We ran r2SCAN meta-GGA on RbMgAs (P213) and found that its formation energy is -0.7 eV/atom.
We ran r2SCAN meta-GGA on Al6Si4C7N2 (R-3m) and found that its formation energy is -0.4 eV/atom.
We ran r²SCAN+rVV10 on triclinic PdPt₂I₆ (P1̄, #2) (non-spin-polarized) and found that its formation energy is -0.2 eV/atom.
When delafossite EuCuO₂ is calculated with r2SCAN meta-GGA, the formation energy is -2.2 eV/atom.
We ran r2SCAN meta-GGA on tetragonal UTc₂Si₂ (I4/mmm, #139) and found that its formation energy is -0.6 eV/atom.
We ran r²SCAN+rVV10 on orthorhombic MnSbS₂Cl (Pnma, #62) and found that its formation energy is -0.9 eV/atom.
When Ba2BiO3I (P2/m) is calculated with r²SCAN+rVV10, the formation energy is -2.2 eV/atom.
We ran r2SCAN meta-GGA on monoclinic Li₅Sr₄Mn₂N₈ (C2, #5) and found that its formation energy is -0.8 eV/atom.